r2SCAN predicts that V₅WMn₆ in Cmmm, No. 65 has a magnetization of 0.16 T and a spin polarization at the Fermi level of 12 %.

r2SCAN predicts that YbZn2 in Imma has an Yb 5d projected DOS at the Fermi level (states/eV per Yb atom) of 0.86, an Yb 4f projected DOS at the Fermi level (states/eV per Yb atom) of 1.01 and a Zn 3d projected DOS at the Fermi level (states/eV per Zn atom) of 0.008.

r2SCAN+rVV10 predicts that Sr2Ge2Bi in P4/mbm has a reflectance (λ = 450 nm) of 51 %, a reflectance (λ = 550 nm) of 55 %, a reflectance (λ = 633 nm) of 51 % and a reflectance (λ = 650 nm) of 50 %.

r2SCAN predicts that SrCuCr₂O₈ in P-1, No. 2 has a minimum Cr–O interatomic distance of 1.62 Å, a minimum Cu–O interatomic distance of 1.94 Å and a minimum Sr–O interatomic distance of 2.74 Å.

HSE06 gives PbCuScS₃ in Cmcm, No. 63 a calculated E_gap of 2.05 eV.

r2SCAN gives Pd6Pt5Sn in Cmmm a Sn 5p orbital occupancy per atom of 2.5 and a mean energy of the filled tin 5p states measured from the Fermi level of -4.60 eV.

r2SCAN gives Ni₂TiGa in P6₃/mmc, No. 194 a ħω_p (intraband, unscreened) of 4.07 eV, a minimum unscreened plasma energy over polarizations of 3.19 eV, a lowest plasmon excitation energy of 15.12 eV, an αs (opaque sample) of 46 %, a daylight transmission at 10 nm thickness of 16 % and a width of the hyperbolic frequency range of 0.00 eV.

r2SCAN shifted to the HSE06 gap predicts that Ca₃Th₂ZrP₆ in C2/m, No. 12 has a refractive index in the long-wavelength limit of 3.58, a high-frequency relative permittivity of 12.8, a RI at 589 nm of 3.81, a long-wavelength refractive-index anisotropy of 0.313, a double refraction for 589 nm light of 0.850 and a lowest photon energy with direct absorption coefficient α_dir ≥ 1 μm⁻¹ of 1.08 eV.

r2SCAN gives HfTiCN in R3m, No. 160 an interband contribution to ε2 at 0.5 eV of 9.2, an interband contribution to ε2 at 0.75 eV of 2.9, an interband contribution to ε2 at 1 eV of 4.6, an interband contribution to ε2 at 1.25 eV of 5.1, an interband contribution to ε2 at 1.5 eV of 4.5 and an interband contribution to ε2 at 2 eV of 4.0.

r2SCAN gives Heusler DyPd₂In an interband contribution to ε2 at 0.5 eV of 72, an interband contribution to ε2 at 0.75 eV of 61, an interband contribution to ε2 at 1 eV of 28, an interband contribution to ε2 at 1.25 eV of 13, an interband contribution to ε2 at 1.5 eV of 6.6 and an interband contribution to ε2 at 2 eV of 4.1.

r2SCAN+U+rVV10 predicts that KAg₂VBr₆ in P1, No. 1 has a conduction-band effective mass of 4.00 m0.

r2SCAN gives HfIrPt₂ in P4/mmm, No. 123 an interband contribution to ε2 at 3 eV of 33 and an interband contribution to ε2 at 5 eV of 13.

r2SCAN gives TiCoRuZn in F-43m, No. 216 a wavelength of the reflectance dip of 490 nm and a R at the reflectance dip of 50 %.

r2SCAN gives Sr₆RhZn in Amm2, No. 38 a rhodium electric field gradient (Vzz) of 6.03 ×10²¹ V/m², a Rh quadrupolar asymmetry parameter ηQ of 0.37, a zinc electric field gradient (Vzz) of -6.79 ×10²¹ V/m², a Zn quadrupolar asymmetry parameter ηQ of 0.86, an abs(CQ) for Zn of 20.0 MHz and a highest-frequency Zn NQR line of 5.42 MHz.

r2SCAN+U+rVV10 predicts that In₂CrBr₈ in C2/m, No. 12 has a ΔHf of -0.92 eV/atom.

r2SCAN+U+rVV10 gives K₂VI₄Br₂ in C2/m, No. 12 a magnetization of 0.037 T.

r2SCAN+U predicts that Ce₄O₃Cl₄ in Pmm2, No. 25 has an atomic volume of 20.6 Å3/atom.

r2SCAN predicts that Pd2Zn5 in C2/c has a reflectance (λ = 450 nm) of 49 %, a reflectance (λ = 550 nm) of 66 %, a reflectance (λ = 633 nm) of 76 % and a reflectance (λ = 650 nm) of 77 %.

r2SCAN gives La₃PdSn₃Ge₂ in P-62m, No. 189 a reflectance (λ = 450 nm) of 53 %, a reflectance (λ = 550 nm) of 52 %, a reflectance (λ = 633 nm) of 56 % and a reflectance (λ = 650 nm) of 56 %.

r2SCAN predicts that BaRhSbO₆ in P312, No. 149 has a m*_DOS (electrons) of 25 m0, a CB effective density of states at 300 K of 3.2e+21 cm⁻³, a ΔE to next CB (same spin) of 0.00 eV, a mh of 3.4 m0, a m*_DOS,h of 5.3 m0 and a valence band effective density of states Nv at 300 K of 3.1e+20 cm⁻³.

r2SCAN predicts that Cs₆Au₂O in P2₁/c, No. 14 has a minimum Cs–O interatomic distance of 2.83 Å and a minimum Cs–Au interatomic distance of 3.61 Å.

r2SCAN+rVV10 gives La3SbPN in P21/m a reflectance (λ = 450 nm) of 34 %, a reflectance (λ = 550 nm) of 34 %, a reflectance (λ = 633 nm) of 34 % and a reflectance (λ = 650 nm) of 34 %.

r2SCAN gives Sc10RuPd3 in P63/mmc a minimum Sc–Ru interatomic distance of 2.57 Å and a minimum Sc–Pd interatomic distance of 2.81 Å.

r2SCAN gives SrMg3Pt2 in C2/m a ⟨V_Bader⟩(Sr) of 20.7 Å3, a ⟨V_Bader⟩(Mg) of 7.5 Å3 and a ⟨V_Bader⟩(Pt) of 45.0 Å3.